{"compound": "α-cristobalite SiO2(101) with a single-silanol density of 4.9 nm⁻²", "system": "band of the Si-O stretch of O bonded to Mg and Si (the higher in wavenumber of 2 such; one mode per cell) at the reacting site before the step Mg-O-H* + Hf(NMe2)4 → Mg-O-Hf(NMe2)3* + HNMe2 (earlier: MgCp2 binds at O-H and loses Cp as CpH, then H2O replaces the grafted group's Cp with OH, releasing CpH), 1.6 nm² surface cell", "method": "r2SCAN+rVV10", "remark": "such values missed their lab check in r2SCAN+rVV10; other bonds also changed, which the equation doesn't show", "harmonic frequency [cm⁻¹]": 1102, "harmonic wavenumber after deuteration (H → D) [cm⁻¹]": 1101}
{"compound": "NH2/NH-terminated β-Si3N4(0001) (6.0 NH2 nm⁻², 6.0 NH nm⁻²)", "system": "gain peak (mostly the bend of NH bonded to two Si; the higher in wavenumber of 2 such) in the infrared difference spectrum (after less before, reacting groups only, field normal to the surface, 20 cm-1 line width) of the step N-H* + SiHCl3 → N-SiHCl2* + HCl, 1.5 nm² surface cell", "method": "r2SCAN+rVV10", "remark": "such values missed their lab check in r2SCAN+rVV10; the product may have lower forms", "harmonic frequency [cm⁻¹]": 1236}
{"compound": "hydroxylated m-HfO2(001) with 7.6 bridging OH/nm²", "system": "band of the bend of OH bonded to two Hf (the highest in wavenumber of 5 such; 3 modes per cell) at the reacting site before the step O-H* + HfCl4 → O-HfCl3* + HCl, 1.1 nm² surface cell", "method": "r2SCAN+rVV10", "remark": "such values missed their lab check in r2SCAN+rVV10", "harmonic freq. (intensity-weighted avg.) [cm⁻¹]": 1107, "harmonic wavenumber after deuteration (H → D) [cm⁻¹]": 802}